[r2SCAN ΔSCF on r2SCAN+rVV10 geometries] bare Ir(111), Cl atom (bonded to Ge, and to Ir of the surface; one of 3 alike) of intact adsorbed GeCl4, coverage 0.98 per nm² (remark: not checked against measurements; partly dissociated, with a bond stretched by over 18%; at best metastable, as a reacted form is lower): Cl 2p3/2 BE shift (after adding the work function of the surface without adsorbates, reference: Cl attached to Ge in GeCl₄ vapor) = -3.12 eV, Cl 2p3/2 BE shift, initial-state part (adsorbate-free surface WF added, reference: Cl bonded to Ge in gas-phase GeCl₄) = -0.05 eV, Cl 2p3/2 BE shift due to final-state effects, referenced to Cl bound to Ge in GeCl₄ vapor (WF of the adsorbate-free surface added to the BE) = -3.07 eV
[rev-vdW-DF2] bare (001)-oriented monoclinic ZrO₂ surface, ordered monolayer of the sulfonic acid C6H6O3S (R-SO3H → RSO3* + H*, R = phenyl, H* on a surface anion), areal density 3.73 nm⁻², 1-molecule supercell (remark: this kind of calculation missed its lab check; such changes were mostly too negative; the surface may rebuild to a lower form; includes a rearrangement of the surface): work function change upon coating (vacuum level shift, no band bending) = -2.06 eV
[rev-vdW-DF2] splitting of surface-bound HI into hydrogen and iodine adatoms on the (111) face of rhodium precovered with 7.0 chlorine atoms per square nanometer, in-plane cell area 1.01 nm² (remark: not checked against measurements; an adsorbed state may be short-lived): reaction energy at infinite separation of the adsorbed species = -0.91 eV
[DFT-LDA] anatase TiO2 with 3 P for Ti and 1 Li for Ti in 16 formula units, lowest arrangement found, stress-free, space group P1, the ideal anatase cell's axes a ≤ b, single domain at 0 K and fixed strain (remark: the same calculation in r2SCAN+rVV10 missed its lab check): secant permittivity along a between ±1 MV/cm = 28.4, induced dipole moment per unit volume along a at 1 MV/cm (stiffer bias polarity) = 2.41 μC cm⁻², energy storage density (ESD) at 1 MV/cm in the stiffer of the ±a directions = 1.19 J/cm³, ΔPa at E = 1 MV/cm (softer polarity) = 2.44 μC cm⁻², energy storage density (ESD) at 1 MV/cm in the softer of the ±a directions = 1.22 J/cm³
[binary-encounter-Bethe (BEB) theory on G0W0 levels//ωB97X-D3(BJ)] gaseous HfCl2, name: hafnium dichloride (remark: not checked against measurements): maximum total electron-impact ionization cross section = 12.1 Å², position of the maximum in the electron ionisation cross-section = 62 eV
[r2SCAN+rVV10] Ru(0001) surface with a monolayer of hydrogen adsorbed at fcc hollow sites, C atom (in a molecule with no bond to the surface; bonded to 3 H and In; one of 3 alike) of intact adsorbed InMe3, adsorbed at an areal density of 0.99/nm²: r(C-H) = 1.09 Å, r(C-In) = 2.18 Å, height relative to the topmost heavy atom of the surface before adsorption = 3.7 Å
[optB86b-vdW] HfSSe (Se-Hf-S from the bottom) on HfS₂ bilayer with both layers on AbC sites, stacking order: bottom → top, anions: uppercase, in-plane lattices: strained to match (remark: not checked against measurements; sensitive to the choice of valence shells): interlayer separation measured between the facing planes of atoms = 2.996 Å
[r2SCAN+rVV10] C-substituted t-phase ZrO₂ (space group P42/nmc), 1.56% of anion sites C, 1.56% of O sites vacant for charge compensation, variable-cell relaxation to zero stress, Zr₃₂CO₆₂ supercell (remark: this method missed its lab check): mean static k value at fixed strain = 45.0, smallest eigenvalue of the static εr tensor at zero strain change = 19.4, intermediate principal static κ at fixed strain = 57.7, largest principal static εr at constant strain = 57.8